DFT results

| formula | symmetry | case | theory | remark | result |
|---|---|---|---|---|---|
| diffusion of the Ni self-interstitial along the Σ5 (310)[001] symmetric tilt grain boundary in fluorite NiSi2 | - | - | RPBE | not checked against measurements; the defect's lowest form includes an antisite, and might come apart; a path might leave an antisite behind | migration barrier (along [001]) 1.20 eV; migration barrier in the easiest direction minus the bulk's -0.20 eV; migration barrier in the easiest direction minus the bulk's, plus the segregation energy -1.75 eV |
| wurtzite zinc oxide | P6$_3$mc, hexagonal | diffusion of the Al$_{\mathrm{Zn}}$-V$_{\mathrm{Zn}}$ complex, path: the lowest for long-range travel within one plane, charge -1 | PBEsol | not checked against measurements | migration barrier 1.69 eV |
| TaN | P-6m2 | Co migration by the interstitial mechanism | r2SCAN | not checked against measurements | migration barrier (in all three dimensions) 4.33 eV; solution energy at the highest saddle (against bulk Co) 11.12 eV |
| tungsten carbide | P$\bar{6}$m2, hexagonal | vacancy-mediated migration of Ni, substituting for W, as a complex with a vacant W site | RPBE on r²SCAN geometries | not checked against measurements; activation energies built on it missed their lab check | migration barrier (within the (001) plane) 3.32 eV; upper bound on the migration barrier (in all three dimensions) 4.05 eV; top of the highest hop in which the guest moves (above the lowest guest-vacancy pair) 2.06 eV |